Simulation summary

MACE-MPA-0+D3(BJ) (machine-learned potential) predicts that wurtzite gallium arsenide (+1.5% uniaxial strain along [0001]) has a lowest optical phonon at the zone centre (negative if imaginary) of 66.79 cm⁻¹.
AM05 predicts that CuAlTe2 in P3m1 (-3% biaxial strain in the (0001) plane) has a lowest optical phonon at the zone centre (negative if imaginary) of 33.67 cm⁻¹.